| Crystal | Space group | Theory | Magnetisation [T] | Spin polarisation at Fermi level [%] |
|---|---|---|---|---|
| cubic YCu₃Pd₄O₁₂ | Im3̄, no. 204 | r²SCAN+U | 0.18 | -5 |